Simulation summary

Within SG4, Sr2Pt2AlGa3Si2 (C2) is found to have a formation energy of -0.71 eV per atom.

Within rMS-RPBEl, a two-dimensional (2D) nanosheet of rhombohedral CaMgSbI (R-3m) (1 layer) (remark: doubtful: it includes the strain energy of another functional's geometry) is found to have a formation energy of -1.07 eV per atom.

rhombohedral KBS2 (R-3c) was studied in PET-OMat-S+D3(BJ) (machine-learned potential), where its formation energy equals -0.97 eV per atom.

tetragonal TbRh2Ge2 (I4/mmm) was studied in MACE-MPA-0 (machine-learned potential), where its formation energy equals -0.90 eV per atom.

Within rev-vdW-DF2, a sheet of ScSiTe3 (P-31m) (1 layer) is found to have a formation energy of -0.59 eV per atom.

Within DFT-PBEsol, orthorhombic Ba2MgBi2 (Ibam) is found to have a formation energy of -0.84 eV per atom.

monoclinic Pb3S2Se (P21/m) was studied in DFT (LDA) (remark: doubtful: it includes the strain energy of another functional's geometry), where its formation energy equals -0.56 eV per atom.

triclinic VTeSe4 (P-1) was studied in rVV10, where its formation energy equals -0.26 eV per atom.

Within DFT-r2SCAN, TiNb3Mo4 (Pmmm) is found to have a formation energy of -0.10 eV per atom.

W2Mo3S5Se5 (Cm) was studied in vdW-DF2 (remark: doubtful: it includes the strain energy of another functional's geometry), where its formation energy equals -0.62 eV per atom.

Within DFT (LDA), cubic MoMnAs (F-43m) (remark: doubtful: it includes the strain energy of another functional's geometry) is found to have a formation energy of -0.21 eV per atom.

Within MACE-MPA-0 (machine-learned potential), Ni6TiGe4 (P-6m2) is found to have a formation energy of -0.36 eV per atom.

rhombohedral Zr3O2 (R-3c) was studied in DFT (LDA) (remark: doubtful: it includes the strain energy of another functional's geometry), where its formation energy equals -2.48 eV per atom.

Within DFT-HSE06, tetragonal K2TlFeO4 (I-4) (remark: not the ground state) is found to have a formation energy of -1.36 eV per atom.

Within PET-OMAD-S (machine-learned potential), orthorhombic TiIr5 (Cmmm) is found to have a formation energy of -0.45 eV per atom.

tetragonal HfZr2Ga2 (P4/mbm) was studied in BLYP (remark: doubtful: it includes the strain energy of another functional's geometry), where its formation energy equals -0.42 eV per atom.

Within mBEEF, Hf2BC3 (Imm2) (remark: doubtful: it includes the strain energy of another functional's geometry) is found to have a formation energy of -0.10 eV per atom.

tetragonal Nb3Si2 (P4/mbm) was studied in optB88-vdW (remark: doubtful: it includes the strain energy of another functional's geometry), where its formation energy equals -0.53 eV per atom.

Within DFT-HSE06, orthorhombic Pb3SrO4 (Cmmm) is found to have a formation energy of -1.28 eV per atom.

monoclinic CaYO4 (Cm) was studied in DFT-HSE06 (remark: doubtful: it includes the strain energy of another functional's geometry), where its formation energy equals -2.29 eV per atom.

Within r2SCAN+SOC, rhombohedral Hf3ZrCN2 (R3m) (remark: doubtful: it includes the strain energy of another functional's geometry) is found to have a formation energy of -1.41 eV per atom.

Within DFT-r2SCAN, monoclinic AgIBr2 (C2/m) is found to have a formation energy of -0.41 eV per atom.

orthorhombic PbSbO2I (Cmcm) was studied in DFT-HSE06, where its formation energy equals -1.12 eV per atom.

Within MACE-MPA-0+D3(BJ) (machine-learned potential), In3Ga2AsSb4 (Imm2) is found to have a formation energy of -0.09 eV per atom.